r2SCAN+D3(BJ) run on AlPSe3 (No. 12), Si-on-P substitution (Si_P), on 1 of 6 sublattice sites finished: a = 17.37 Å, b-axis lattice constant = 3.476 Å, unit cell dimension c = 9.574 Å, doped-site bond distance d_avg, averaged over the 3 nearest neighbours = 2.361 Å, relative variation of the volume per atom = -1.177 %
r2SCAN run on FeCo7 (No. 187), Al-on-Co substitution (Al_Co) (site 3 of 4), doped with 3.57% aluminum finished: a = 2.485 Å, unit cell dimension c = 16.38 Å, doped-site bond distance d_avg, averaged over the 12 nearest neighbours = 2.504 Å, relative variation of the volume per atom = 1.245 %
PBEsol run on Sr2Cu3Al6, (10-10) film, about 13 Å thick (on the ordered crystal's own axes) finished: a = 4.155 Å, b-axis lattice constant = 7.718 Å, mean nearest-neighbour distance = 2.576 Å, thickness excluding van der Waals radii = 11.20 Å
PBEsol run on Nb2GaC MAX phase (P63/mmc), Fe substituting for Ga, 25% Fe finished: a = 3.094 Å, unit cell dimension c = 13.37 Å, doped-site bond distance d_avg, averaged over the 12 nearest neighbours = 2.861 Å, relative variation of the volume per atom = -2.273 %
PBEsol run on Gd2Ti2O7 pyrochlore, Zr-on-Gd substitution (Zr_Gd), on 1 of 8 sublattice sites finished: a = 10.13 Å, doped-site bond distance d_avg, averaged over the 2 nearest neighbours = 2.058 Å, relative variation of the volume per atom = 0.145 %
r2SCAN run on Sc4Ru2GaSn (R-3m), Pb substituting for Sn, 1 in 4 finished: a = 4.684 Å, unit cell dimension c = 23.09 Å, doped-site bond distance d_avg, averaged over the 14 nearest neighbours = 3.109 Å, relative variation of the volume per atom = 0.461 %
PBEsol run on Fe2MnSnN (No. 123) (remark: doubtful: the cells may be in different spin or electronic states, so their differences needn't come from the stated change) finished: a = 3.835 Å, unit cell dimension c = 3.833 Å
PBEsol run on CeAgPb (No. 186) finished: a = 4.849 Å, unit cell dimension c = 7.410 Å
HSE06 run on AgSe3I (Pmna), S substituting for Se (3-fold site), 1 in 24 finished: a = 14.93 Å, b-axis lattice constant = 5.103 Å, unit cell dimension c = 8.226 Å, doped-site bond distance d_avg, averaged over the 3 nearest neighbours = 2.369 Å, relative variation of the volume per atom = -0.397 %
r2SCAN run on Al6C3N2 (R-3m) finished: a = 3.254 Å, unit cell dimension c = 40.23 Å; vs measured: a = 3.248, c = 40.03 Å (X-ray diffraction)
r2SCAN run on Ru2NiCuAl2 (No. 99) finished: a = 2.952 Å, unit cell dimension c = 8.626 Å
r2SCAN run on Al4NPAs2 (No. 25) finished: a = 3.743 Å, b-axis lattice constant = 7.580 Å, unit cell dimension c = 5.214 Å